DFT results

Task: estimate the r²SCAN result for rhodium dihydride in Fm-3m.
Answer: superconducting coherence length in the clean limit 2517 nm, r2SCAN London penetration depth λ<sub>L</sub> in the clean limit 40 nm, λ<sub>ep</sub>⟨(ħω)²⟩ with the r²SCAN functional 1742 meV² and logarithmic average phonon frequency ω<sub>log</sub> in r2SCAN 34.2 meV

Task: estimate the PBEsol result for Zr<sub>2</sub>PdH<sub>2</sub> in I4/mmm.
Answer: superconducting coherence length in the clean limit 173 nm, λ × mean-squared phonon energy 902 meV², relative width of the superconducting gap distribution on the Fermi surface 47 %, clean-limit London penetration depth 51 nm and ω<sub>log</sub> 12.6 meV

Q: What does PBEsol give for L10 TiGa?
A: The superconducting coherence length in the clean limit is 4571 nm, the λ × mean-squared phonon energy is 193 meV², the clean-limit London penetration depth is 46 nm and the ω<sub>log</sub> is 20.2 meV.